crystal, space group, case, theory, result
(YₓIn₁₋ₓ)₂O₃ (x = 0.625), No. 206, random solid solution, DFT (r2SCAN), enthalpy of mixing 31.7 meV atom⁻¹; ΔH_mix/[x(1 − x)] 0.338 eV per shared site; mass density 5.71 g/cm3; volume expansion relative to Vegard's rule 0.2 %
Tl₃TiCl₇, No. 8, -, r²SCAN+rVV10, theoretical lowest direct energy gap with spin–orbit effects 1.78 eV